Computed values

With LDA, we obtain for AlSe [R-3m] a ΔE (vs. R3m phase) of 7.22 meV atom⁻¹.
Calculations on CdZnTe2 [I-42d] with PBEsol yield a ΔE (vs. R3m phase) of -16.30 meV atom⁻¹.
Calculations on AlTe [R-3m] (starting from the R-3m structure) with HSE06+D3(BJ) (remark: doubtful: it includes the strain energy of another functional's geometry) yield a ΔE (vs. R3m phase) of 2.76 meV atom⁻¹.
With HSE06, we obtain for GaAlN2 [P3m1] (remark: doubtful: it includes the strain energy of another functional's geometry) a ΔE (vs. R3m phase) of -13.99 meV atom⁻¹.
With PBEsol+D3(BJ), we obtain for GeC [P42/mnm] a ΔE (vs. R3m phase) of 113.3 meV atom⁻¹.
Calculations on MgZnS2 [Pmc2_1] with PBEsol+D3(BJ) (remark: doubtful: it includes the strain energy of another functional's geometry) yield a ΔE (vs. R3m phase) of -8.82 meV atom⁻¹.
Calculations on MgTe [F-43m] with BLYP (remark: doubtful: it includes the strain energy of another functional's geometry) yield a ΔE (vs. R3m phase) of -0.25 meV atom⁻¹.
With r2SCAN+D3(BJ), we obtain for monoclinic InSe [C2/m] a ΔE (vs. R3m phase) of 18.49 meV atom⁻¹.
With mBEEF, we obtain for BS [Fm-3m] (remark: doubtful: it includes the strain energy of another functional's geometry) a ΔE (vs. R3m phase) of 1427 meV atom⁻¹.
With HSE06+D3(BJ), we obtain for GaS [P63/mmc] (remark: doubtful: it includes the strain energy of another functional's geometry) a ΔE (vs. R3m phase) of 345.1 meV atom⁻¹.